{"formula": "CrRh4Al3", "sg": "Pmmm, #47", "xc": "DFT (r2SCAN)", "resistivity–mean free path product along the worst axis [×10⁻¹⁶ Ω m²]": 28.1}
{"formula": "SrCoSn3", "sg": "I4mm, #107", "xc": "DFT (r2SCAN)", "resistivity–mean free path product along the worst axis [×10⁻¹⁶ Ω m²]": 26.1}